DFT results

InGaZnO₄ (amorphous, quench rate = 270 K/ps), Ga atom (bonded to 4 O; 3.93 Å from the defect) at an O vacancy holding one H (charge -1; as H on metal; the missing O was bonded to 2 In and 2 Zn; nearest metals Zn at 1.7 Å, Zn at 1.9 Å, In at 2.7 Å, In at 2.7 Å and Ga at 3.2 Å) / r2SCAN meta-GGA (remark: not checked against measurements; a learned potential made the glass; metals trap two of the electrons, and in HSE06 such forms are almost never as stable as charge +1; includes a lasting rearrangement of the glass; without the cell's charged background, about 0.2 eV higher per unit of positive charge; with the core hole its sign may differ) / initial-state gallium 1s core-electron binding energy minus its mean value in the film without defects: 0.41 eV / Ga 1s binding energy shift without final-state effects, relative to the same atom in the absence of the defect: 0.34 eV
amorphous Ga2O3, Ga atom (bonded to 4 O; 3.67 Å from the defect) at interstitial H (charge -1; as a hydroxyl; nearest metals Ga at 2.3 Å, Ga at 2.5 Å, Ga at 2.6 Å, Ga at 2.9 Å and Ga at 3.2 Å) / r2SCAN meta-GGA (remark: not checked against measurements; a learned potential made the glass; metals trap two of the electrons, and in HSE06 such forms are almost never as stable as charge +1; includes a lasting rearrangement of the glass; without the cell's charged background, about 0.2 eV higher per unit of positive charge; with the core hole its sign may differ) / initial-state gallium 1s core-electron binding energy minus its mean value in the film without defects: -0.10 eV / Ga 1s binding energy shift without final-state effects, relative to the same atom in the absence of the defect: -0.21 eV